DFT results

Formula	System	Theory	Remark	¹¹⁵In C_Q [MHz]	Asymmetry parameter η of the electric field gradient tensor
amorphous indium-gallium oxide (1:2 In:Ga)	In atom (bonded to 5 O at 2.05 to 2.25 Å), defect-free, quenched sample 4	DFT-r2SCAN	such values missed their lab check, which had only other elements; a learned potential made the glass	-156	0.48
InGaZnO4 (amorphous, low density, 5.53 g/cm³)	In atom (bonded to 5 O; 3.46 Å from the defect) at interstitial H (charge +1; as a hydroxyl; nearest metals In at 2.5 Å, In at 2.6 Å, Ga at 2.9 Å, In at 3.2 Å and In at 3.5 Å)	DFT-r2SCAN	such values missed their lab check, which had only other elements; a learned potential made the glass	-140	0.61